First-principles data

crystal & space group & case & method & result \\
\hline
Mg2SCl2 & R-3m & - & r²SCANh & theoretical minimum direct band gap 5.736 eV \\
PtRu & P4/mmm & shear strain of +4.5% between the [100] and [001] directions & r2SCAN meta-GGA & near-Fermi-level density of states (DOS, window half-width ≈ 0.2 eV) 1.369 states/eV per atom; mean carrier speed at the Fermi energy 4.915 10⁵ m/s; strain energy per atom 19.04 meV per atom; stress in shear 9.332 GPa \\
XeF2 & I4/mmm & - & HSE06+D3 & theoretical minimum direct band gap 4.834 eV \\
CuMoHf2 & P4/mmm & - & r2SCAN meta-GGA & ρλ figure of merit for basal-plane transport 8.387 10⁻¹⁶ Ω m²; (ρλ)_c 10.19 10⁻¹⁶ Ω m² \\
ordered Sr0.25Ba0.75S & R-3m & - & SevenNet-0 (machine-learned potential) & bulk elastic modulus 42 GPa \\
ordered MgSe0.5Te0.5 & I-42d & - & PET-MAD-S 1.6 (machine-learned potential) & average lattice thermal conductivity at room temperature 11.21 W/mK; κ_lat ⊥ c at room temperature 11.49 W/mK; c-axis phonon thermal conductivity κ_ph at room temperature 10.65 W/mK; directionally averaged lattice thermal conductivity at room temperature without isotope scattering 11.80 W/mK \\
SnPb2MgTeS3 & Pm & - & PET-OMat-S (machine-learned potential) & bulk elastic modulus 36 GPa \\
TlIr5 & Cmmm & - & BLYP & formation energy from the elements 0.37 eV/atom \\
Fe2Mn2N & P4/mmm & - & MS-B86bl & near-Fermi-level density of states (DOS, window half-width ≈ 0.4 eV) 0.592 states/eV per atom; electron spin polarization in an energy window around E_F -33.68 %; largest atomic spin magnetic moment 3.203 μ_B; energy relative to the composition-weighted average of Mn4N and Fe4N in their Pm-3m forms -60.66 meV per atom \\
AuLiF6 & R-3 & - & HSE06 hybrid DFT & theoretical bandgap energy 4.23 eV \\
AlBNP & Pmm2 & (010) plane strained biaxially by -3% & r²SCAN-L & near-Fermi-level density of states (DOS, window half-width ≈ 0.2 eV) 0.154 states/eV per atom; mean carrier speed at the Fermi energy 8.822 10⁵ m/s; mean in-plane stress (negative in compression) -6.846 GPa \\
ScLuTe2BrCl & Pmm2 & (001) plane strained biaxially by +3%, remaining dimensions unchanged & PET-OMAD-S+D3(BJ) (machine-learned potential) & minimum optical phonon frequency ω_min at the Γ point (imaginary modes negative) 33.25 cm⁻¹ \\